Simulation summary

Crystal, Space group, Case, Method, EA [eV]
magnesium niobate(110), "P4₂/mnm, No. 136", "2 O termination above O, from the bulk band edges", HSE06, 4.76
pyrochlore Bi2Sn2O7, Fd-3m, "(100) surface, ending in half a plane of Bi2Sn2 over O, from the bulk band edges", r2SCAN, 2.41
hafnium trisulfide(130), "Cmcm, No. 63", "S termination above S (out of HfS), Hf (out of HfS), S and S, from the bulk band edges", HSE06, 4.39
Li₂Rb₂GeO₄(101), "P1̄, No. 2", "Li termination above 2 Rb, from the bulk band edges", HSE06, -0.38
NiCuO₂(110), "C2/m, No. 12", "O termination above CuNi, from the bulk band edges", HSE06, 4.60
Y₂CaTe₂Se₂(101̄), "P2/m, No. 10", "half a layer of YSe₂ termination above Te, from the bulk band edges", HSE06, 4.39
Ga₃CuP₂Se₂(001), "P4̄m2, No. 115", "half a layer of Cu termination above Se, from the bulk band edges", HSE06, 3.62
CsV(SO4)2, P-3, "(0001) surface, ending in half a plane of Cs over O, from the bulk band edges", r2SCAN+U, 2.53
Hg₂AgBS₄(110), "Pmn2₁, No. 31", "BS termination above S, from the bulk band edges", HSE06, 4.74
copper tungstate(011̄), "P1̄, No. 2", "O termination above Cu, from the bulk band edges", r2SCAN, 5.08
Cs₂Al₂O₉P₂(001), "P1̄, No. 2", "O termination above Cs, from the bulk band edges", r2SCAN, 0.96
zirconium tetrafluoride(110), "P2₁/c, No. 14", "half a layer of F termination above F, half a layer of F and F, from the bulk band edges", r2SCAN, 4.91